Computed values

compound & case & functional & remark & log10 of the first-order rate constant for reaction of the adsorbed species, in s⁻¹, at 250 °C \\
\hline
clean Mo(110) & reaction Mo(MeCp)(CO)2(NO) → Mo(MeCp)(CO)2* + NO* (Mo(MeCp)(CO)2(NO) = dicarbonyl(methylcyclopentadienyl)(nitrosyl)molybdenum), 1.12 nm² supercell, gas pressure 10 Pa & transition-state theory on optB88-vdW//r2SCAN+rVV10 & r2SCAN+rVV10 missed its lab check on sticking probabilities; the adsorbed molecule has a nearly broken bond; with estimated vibrations & -2.2 \\